Simulation summary

RPBE//rev-vdW-DF2 gives the conversion of adsorbed CH₂CH and adsorbed oxygen into adsorbed CH₂C and adsorbed OH on Mo(111) (remark: not checked against measurements) a reaction energy with each species adsorbed separately of 0.01 eV.
rev-vdW-DF2 predicts that CO* ⟶ C* + O* on Al₃Ta(110) with Al termination (remark: not checked against measurements) has a reaction energy with each species adsorbed separately of -0.78 eV.
optB88-vdW//r²SCAN+rVV10 predicts that the reaction RuCpEt(CO)2 → Ru(C5H5)Et(CO)* + CO* (RuCpEt(CO)2 = dicarbonyl(cyclopentadienyl)(ethyl)ruthenium) at a full inhibitor layer of (dimethylamino)trimethylsilane (bound by SiMe3(NMe2) → SiC5H14N* + ½ H2; 1.9 per nm²) on pristine Ru(0001) (supercell area of 1.57 nm²) (remark: not checked against measurements; the inhibitors move aside, over an unknown barrier) has a ΔE_rxn (separated reactants → adsorbed products) of -2.17 eV.
r²SCAN+rVV10 predicts that the reaction O-H* + O-AlCl2* → (O)2AlCl* + HCl (later ligand exchange; following O-H* + AlCl3 → O-AlCl2* + HCl; the grafted Al is bonded to one O and one OH of the surface) on amorphous InGaZnO₄ with 6.9 OH/nm² (surface supercell of 1.16 nm²) (remark: not checked against measurements; may be largely strain; one patch of a glass that a learned potential made; other bonds change too) has a reaction energy ΔE_r to the isolated products of 1.85 eV.
r²SCAN+rVV10 gives the reaction [C2H3O2]* + MoO2Cl2 → Cl* + [C2H3O2]MoO2Cl at a full inhibitor layer of acetic acid (bound by AcOH + NH2* → C2H3O2* + NH3; 4.3 per nm²) on amorphous Si₃N₄ with surface densities of 4.3 NH₂ and 4.3 NH per nm² (supercell area of 1.16 nm²) (remark: not checked against measurements; its edge-sharing tetrahedra may be unusually reactive; one patch of a glass that a learned potential made; the slab has a lower form) a ΔE_r for non-interacting reactants going to non-interacting products of 0.41 eV.
optB88-vdW//r²SCAN+rVV10 predicts that the reaction RuO4 → RuO3* + O* at a full inhibitor layer of ethanethiol (bound by EtSH → C2H5S* + ½ H2; 5.0 per nm²) on TiN(100) (clean surface) (supercell area of 1.78 nm²) (remark: not checked against measurements; other bonds change too; the inhibitors move aside, over an unknown barrier) has a ΔE_rxn (separated reactants → adsorbed products) of -4.52 eV.
r²SCAN+rVV10//rev-vdW-DF2 predicts that the reaction Rh(EtCp)(cod)* → Rh(EtCp)* + cod* on Rh(111) (cod: 1,5-cyclooctadiene) (remark: this method puts whole depositions too far uphill; the slab's lower magnetic state isn't used) has a reaction energy with each species adsorbed separately of -1.65 eV.
r²SCAN+rVV10//rev-vdW-DF2 gives cyclo[CH(O)CH₂CH₂CHCHCH₂CH₂CH]* + O* → cyclo[CCH₂CH₂CHCH(O)CH₂CH₂CH]* + OH* on Ir(211) (remark: not checked against measurements) a reaction energy with each species adsorbed separately of -0.49 eV.
r²SCAN+rVV10 gives the reaction [C4H8O]H* + HfCl4 → [C4H8O]HfCl3* + HCl at a full inhibitor layer of butanal (bound by butanal + H* → C4H9O*; 3.0 per nm²) on hydroxylated monoclinic ZrO₂(1̄11) with 4.5 bridging OH nm⁻² (supercell area of 1.33 nm²) (remark: not checked against measurements; the separated products may be too high) a ΔE_r for non-interacting reactants going to non-interacting products of -1.39 eV.
ωB97M-V//r²SCAN+rVV10 gives the reaction GeH3* → GeH* + H2(g) (elimination from an adsorbed fragment; the group's H leaves with one of its own H atoms) at the two atoms of one dimer (Ge-GeH3 and Ge-H) on Si(001)-(2×1):H surface, apart from the reacting sites (surface supercell of 2.36 nm²) (remark: not checked against measurements) a reaction energy ΔE_r to the isolated products of 1.44 eV, a reaction energy to the adsorbed products, before desorption of 1.34 eV and a desorption energy of the gas-phase product of 0.10 eV.
RPBE//rev-vdW-DF2 gives CH₃C(O)CHC(CH₂)O* + H* formation from acetylacetonate (acac*) on Ni/Si-terminated NiSi(111) (acac: acetylacetonate) (remark: not checked against measurements) a reaction energy with each species adsorbed separately of -0.14 eV.
rev-vdW-DF2//r²SCAN+rVV10 predicts that the reaction Mo(cht)(CO)3 → Mo(cht)(CO)2* + CO* (Mo(cht)(CO)3 = tricarbonyl(cycloheptatriene)molybdenum) at a full inhibitor layer of acetylacetone (enol) (bound by Hacac → C5H7O2* + ½ H2; 2.7 per nm²) on pristine W(110) (supercell area of 1.48 nm²) (remark: not checked against measurements; other bonds change too) has a ΔE_rxn (separated reactants → adsorbed products) of -0.35 eV.
RPBE//rev-vdW-DF2 gives the surface reaction Al(N(CH₃)₂)3(ads) + ScCl₃(ads) → Al(N(CH₃)₂)3Cl(ads) + ScCl₂(ads) on Al/Sc-terminated Al₃Sc(111) (remark: this method puts whole depositions too far uphill) a reaction energy with each species adsorbed separately of 0.97 eV.
rev-vdW-DF2//r²SCAN+rVV10 predicts that the reaction O-H* + HfCp(NMe2)3 → O-Hf(C5H5)(NMe2)2* + HNMe2 (HfCp(NMe2)3 = (cyclopentadienyl)tris(dimethylamido)hafnium) at a full inhibitor layer of iodoethane (bound by EtI → C2H5* + I*; 1.7 per nm²) on amorphous HfO₂ with 6.7 OH/nm² (supercell area of 1.19 nm²) (remark: not checked against measurements; one patch of a glass that a learned potential made) has a ΔE_r for non-interacting reactants going to non-interacting products of -0.85 eV.
rev-vdW-DF2 gives Ti(C₂H₅)Cl₃(ads) → TiCl₃(ads) + C₂H₅(ads) on γ-TiAl(110) with Al termination (remark: this method puts whole depositions too far uphill) a reaction energy with each species adsorbed separately of 0.40 eV.
ωB97M-V//r²SCAN+rVV10 gives the reaction Ru(chd)(CO)3 → Ru(chd)(CO)2* + CO (Ru(chd)(CO)3 = tricarbonyl(1,3-cyclohexadiene)ruthenium) on methylated amorphous SiO2 (a model of SiOCH), with 2.8 Si-CH3 and 1.4 OH per nm² (1.45 nm² cell) (remark: not checked against measurements; one patch of a glass that a learned potential made; the slab may have a lower form) a ΔE_rxn (separated reactants → adsorbed products) of 0.36 eV, a ΔE_r for non-interacting reactants going to non-interacting products of 0.68 eV and an E_des of the gaseous product of 0.32 eV.
r²SCAN+rVV10//rev-vdW-DF2 predicts that the elementary step MoO₂(HBr)(NH₂)Br* → MoO₂(NH₂)Br* + HBr* on the Mo/N termination of β-Mo₂N(001) (remark: this method puts whole depositions too far uphill) has a reaction energy with each species adsorbed separately of -0.22 eV.
r²SCAN+rVV10//rev-vdW-DF2 gives surface decomposition of Al(CH₃)₂Cl* to Al(CH₃)₂* + Cl* on the Al termination of θ-CuAl₂(001) (remark: this method puts whole depositions too far uphill) a reaction energy with each species adsorbed separately of 0.33 eV.
r²SCAN+rVV10//rev-vdW-DF2 predicts that the reaction Ni(cyclo[CCHCHCHCH])(Cp)* → Ni(Cp)* + cyclo[CCHCHCHCH]* on Ni(111) (remark: this method puts whole depositions too far uphill) has a reaction energy with each species adsorbed separately of 0.87 eV.
PBE0-D3(BJ) on r²SCAN+rVV10 geometries gives the reaction P=O + HF → P(F)-OH of one molecule with one P=O bond in P2O5-SiO2 glass with an atomic ratio Si:P of 8:1 (model composition Si₃₂P₄O₇₄) (typical-bond average, N = 3) (remark: the same calculation in r2SCAN+rVV10 missed its lab check on reaction energies; the glass is a bond-switching model) a reaction energy ΔE referenced to the isolated molecule and the bare glass, negative if favorable of 0.13 eV.
RPBE//r²SCAN+rVV10 predicts that the reaction SiMe2(tBu)(NMe2) → C8H20NSi* + H* (by C-H scission; SiMe2(tBu)(NMe2) = (tert-butyl)(dimethylamino)dimethylsilane) on pristine Cu(111) (supercell area of 0.88 nm²) (remark: not checked against measurements) has a ΔE_rxn (separated reactants → adsorbed products) of 1.67 eV.
RPBE//rev-vdW-DF2 predicts that SiF₂CH₃* → CH₃* + SiF₂* on Si-terminated Mo₃Si(110) (remark: not checked against measurements) has a reaction energy with each species adsorbed separately of 0.15 eV.
RPBE//rev-vdW-DF2 gives the formation of CN* and adsorbed atomic carbon from CCN* on silicon-terminated PtSi(011) in the b < a < c cell setting (remark: not checked against measurements) a reaction energy with each species adsorbed separately of 0.85 eV.
HSE06-D3(BJ)//r²SCAN+rVV10 predicts that the reaction SiH3* + H* → SiH2* + H2(g) (elimination from an adsorbed fragment; the group's H leaves with the other site's H, and its Si atom bonds to that site) at two neighbouring top atoms (Si-SiH3 and Si-H) on otherwise H-covered 4H-SiC(0001) (0.98 nm² cell) (remark: not checked against measurements) has a reaction energy ΔE with the products at infinite separation of 1.53 eV, a reaction energy (to the adsorbed products, before desorption) of 1.48 eV and an E_des of the gas-phase product of 0.06 eV.